First-principles data

Task: estimate the MVS result for a Sb_Ti center in α-Ti2O3 (on 1 of 16 sublattice sites).
Answer: electronic DOS in a window of about ±0.4 eV centered on the Fermi energy 0.497 states/eV per atom

Task: estimate the rev-vdW-DF2 result for WNb2SiGe (Pmc2_1).
Answer: electronic DOS in a window of about ±0.4 eV centered on the Fermi energy 0.595 states/eV per atom

Task: estimate the HSE06 result for V6Cr5Al intermetallic (Immm).
Answer: electronic DOS in a window of about ±0.4 eV centered on the Fermi energy 0.628 states/eV per atom

Task: estimate the MS-PBEl result for a Mg_Ag center (next to 9 Ag and 3 Ru) in RuCoAg2 intermetallic (P-3m1) (doped with 25% magnesium).
Answer: electronic DOS in a window of about ±0.4 eV centered on the Fermi energy 0.730 states/eV per atom, spin polarization around the Fermi energy -20.82 %, total magnetization of the cell 5.625 Bohr magnetons and largest on-site spin moment 2.002 Bohr magnetons

Q: What does HSE06 give for Ta substituting for Zr in ScZrAl (I4mm) (1 in 9)?
A: The electronic DOS in a window of about ±0.4 eV centered on the Fermi energy is 0.542 states/eV per atom.

Task: estimate the TM result for NaPoSeS (F222).
Answer: electronic DOS in a window of about ±0.4 eV centered on the Fermi energy 0.233 states/eV per atom

Task: estimate the HSE06 result for S substituting for C (site 1 of 3) in CrZrTaC3 (Imm2) (1 in 15) (remark: doubtful: the cell isn't fully relaxed).
Answer: electronic DOS in a window of about ±0.4 eV centered on the Fermi energy 0.115 states/eV per atom, spin polarization around the Fermi energy -42.51 %, total magnetization of the cell 13.15 Bohr magnetons and largest on-site spin moment 2.615 Bohr magnetons

Task: estimate the BEEF-vdW result for an Al_i^{0} center in RhCo2Al4 intermetallic (R-3m) (periodic cell with 28 atoms).
Answer: electronic DOS in a window of about ±0.4 eV centered on the Fermi energy 0.404 states/eV per atom

Q: What does BEEF-vdW give for a Cd_Ga center (next to 12 Fe) in Fe7Ga3 intermetallic (P-1) (on 1 of 9 sublattice sites)?
A: The electronic DOS in a window of about ±0.4 eV centered on the Fermi energy is 0.678 states/eV per atom, the spin polarization around the Fermi energy is -41.96 %, the total magnetization of the cell is 46.84 Bohr magnetons and the largest on-site spin moment is 2.374 Bohr magnetons.

Task: estimate the r2SCAN result for an Y_Hf center (7-fold site) in Hf5AgSn3 intermetallic (P6_3/mcm) (on 1 of 20 sublattice sites).
Answer: electronic DOS in a window of about ±0.4 eV centered on the Fermi energy 0.639 states/eV per atom

Task: estimate the LDA result for a Na_Zr center in zirconium iridium phosphide (ZrIr5P) (P4/mmm) (on 1 of 4 sublattice sites).
Answer: electronic DOS in a window of about ±0.4 eV centered on the Fermi energy 0.762 states/eV per atom

Q: What does HSE06 give for a K_La center in LaIr3Pt2 intermetallic (P6/mmm) (on 1 of 6 sublattice sites)?
A: The electronic DOS in a window of about ±0.4 eV centered on the Fermi energy is 0.562 states/eV per atom.